DFT results

Sc7Cl12 (No. 148) by r2SCAN+rVV10//rev-vdW-DF2 (remark: not checked against measurements; has imaginary modes; its phonons are doubtful; open d shells are described poorly without a U; counts from a magnetic state of an element, which rev-vdW-DF2 finds nonmagnetic) -> ΔH_f(298 K) from Sc(s) and Cl2(g, 1 bar), harmonic approximation -2.145 eV/atom
Rh3P2 (No. 115) by RPBE//rev-vdW-DF2 (remark: not checked against measurements; has imaginary modes) -> harmonic formation enthalpy at 298 K relative to solid Rh and black P -0.680 eV/atom
WF6 (Pnma) by r2SCAN+rVV10//rev-vdW-DF2 (remark: not checked against measurements; has imaginary modes) -> ΔH_f(298 K) from W(s) and F2(g, 1 bar), harmonic approximation -2.885 eV/atom
Cu4O3 (No. 70) by r2SCAN+rVV10//rev-vdW-DF2 (remark: not checked against measurements; open d shells are described poorly without a U) -> ΔH_f(298 K) from Cu(s) and O2(g, 1 bar), harmonic approximation -0.662 eV/atom
gamma-MoC (No. 187) by optB88-vdW//rev-vdW-DF2 (remark: not checked against measurements) -> enthalpy of formation at 298 K (harmonic approximation) -0.193 eV/atom
ZnP4 (No. 92) by rev-vdW-DF2 (remark: not checked against measurements) -> harmonic formation enthalpy at 298 K relative to solid Zn and black P -0.114 eV/atom
Ni3N (P6322) by optB88-vdW//rev-vdW-DF2 (remark: not checked against measurements) -> ΔH_f(298 K) from Ni(s) and N2(g, 1 bar), harmonic approximation -0.016 eV/atom
B20 CoSi by rev-vdW-DF2 -> enthalpy of formation at 298 K (harmonic approximation) -0.580 eV/atom